Calculated properties

formula & symmetry & case & theory & remark & result \\
\hline
SiMeCl3 adsorbed on bare W(110) & - & coverage 0.88 per nm², intact & vdW-DF2 & the same calculation in r2SCAN+rVV10 missed its lab check; at best metastable, as a reacted form is lower in r2SCAN+rVV10 & electronic adsorption energy ΔE$_{ads}$, exothermic negative -0.40 eV \\
AlNi & Pm$\bar{3}$m & vacancy-assisted Co migration, on Ni's site, paired with a vacancy of Ni & optB86b-vdW on r2SCAN geometries & - & magnetic moment of Co in the lowest-energy state 0.0 Bohr magnetons \\